Calculations on one Sr atom on suspended single-layer 1H-MoS₂ with a pair of neighbouring V_S in the upper face with rev-vdW-DF2 on r2SCAN+rVV10 geometries (remark: not checked against measurements) yield a crossing barrier from the upper face to the lower face, with the landed adatom as initial state of 7.84 eV and a crossing barrier from the lower face to the upper face, with the landed adatom as initial state of 6.97 eV. With DFT (r2SCAN), we obtain for the C-doped (112̄4)[11̄00] symmetric tilt GB in hcp Ru (0.65 nm² per solute atom) (remark: not checked against measurements; the host has moments that may be an artifact) an E(solute at its most stable site on either fracture surface) − E(solute on an interstitial site in bulk Ru) of -1.82 eV. With ωB97M-V//ωB97X-D3(BJ), we obtain for the gas-phase ion-pair formation e⁻ + Ru(cod)(CO)2 → Ru(CO)2⁻ + cod⁺ + e⁻ (cod: 1,5-cyclooctadiene) (remark: not checked against measurements) an E_th (thermochemical, 0 K) of 10.01 eV. Calculations on the reaction Al(CH3)2Br* → Al(CH3)Br* + CH3* on Mo(321) with rev-vdW-DF2 (remark: the saddle is mainly another motion than the bond's breaking; further bonds break past the saddle) yield an Al-C separation at the saddle point for the dissociating bond of 2.00 Å, a magnitude of the TS imaginary frequency with the slab atoms held fixed of 49 cm-1, a net Bader charge of the adsorbate at the transition state of -0.32 e and a zero-point energy contribution to the forward activation barrier of 0.00 eV. Calculations on substitutional Pd on the In site in bixbyite indium oxide (charge +1, on the In site with 6 O at 2.18 Å, atom: O with 1 Pd at 2.03 Å and 3 In at 2.19 to 2.26 Å, 2.0 Å from the defect) with PBEsol ΔSCF on r2SCAN geometries (remark: such values missed their lab check) yield an O 1s core-level shift (CLS) referenced to the ideal bulk crystal of 0.59 eV. With B3LYP-D4/C-PCM with 12 explicit outer waters, we obtain for aqueous [Sn(NH3)4]²⁺ (seesaw, singlet) a Sn–NH₃ distance (mean) of 2.391 Å, a number of hydrogen bonds donated to outer-sphere water molecules of 6 and a number of hydrogen bonds accepted from outer-sphere water molecules of 0.00. Calculations on a pair of neutral Cd and Ba atoms in vacuum (lowest-lying state found, measured from the free-atom dissociation limit) with scalar-relativistic Hartree-Fock (remark: not checked against measurements) yield a two-body interaction energy at 0.35 Å separation of 9662.9 eV, a two-body interaction energy at 0.4 Å separation of 6758.3 eV, a two-body interaction energy at 0.45 Å separation of 4882.0 eV, a two-body interaction energy at 0.5 Å separation of 3606.8 eV, a two-body interaction energy at 0.6 Å separation of 2026.6 eV and a two-body interaction energy at 0.7 Å separation of 1195.7 eV. Calculations on an unsupported (110) film with a thickness of 0.68 nm, made of iridium (Ir) (#225) (5-atomic-layer slab, ordered O adsorption on the top side at a coverage of 9.5 × 10¹⁴ atoms/cm², conduction along [11̄0] at 300 K) with PBEsol on rescaled r2SCAN geometries (remark: not checked against measurements; for the clean film: functionals differ widely on its moments) yield a G_bal/G_bal,clean along the same crystal direction of 0.686.